First-principles data

HCOOH adsorbed on Ru(10-15) precovered with 1.8 acac per nm² (1.69 nm² cell, acac: acetylacetonate) was studied in rev-vdW-DF2, where its shortest bond from adsorbate O to surface Ru equals 2.01 Å, its shortest bond from adsorbate C to surface Ru equals 2.11 Å, its longest O-C bond length within the adsorbate equals 1.44 Å, its C-H bond length within the adsorbate equals 1.10 Å and its O-H bond length within the adsorbate equals 0.99 Å.